Computed values

* SrNb₂F₁₁ (space group No. 72): DFT-r2SCAN (remark: has imaginary modes; without LO-TO splitting) highest zone-center phonon 641 cm⁻¹
* Ba₄PdTi₂O₁₀ (space group No. 64): DFT-r2SCAN (remark: without LO-TO splitting) highest zone-center phonon 805 cm⁻¹
* SrZnPF (space group P4/nmm): DFT-r2SCAN (remark: without LO-TO splitting) highest zone-center phonon 337 cm⁻¹
* SrNb(PO₄)₂ (space group No. 12): DFT-r2SCAN (remark: has imaginary modes; without LO-TO splitting) highest zone-center phonon 1196 cm⁻¹